Computed values

* amorphous InGaZnO₄ with a low mass density of 5.53 g cm⁻³, O atom (bonded to 1 In, 1 Ga and 1 Zn; to 1 In, 1 Ga and 2 Zn without the defect; 2.80 Å from the defect) at an O vacancy (charge 0; the missing O was bonded to 2 In and 1 Ga; nearest metals In at 1.5 Å, In at 2.0 Å, Ga at 2.9 Å, Ga at 3.2 Å and In at 3.2 Å): LAK on r2SCAN geometries (remark: such values missed their lab check; a learned potential made the glass) C_Q(¹⁷O) 4.96 MHz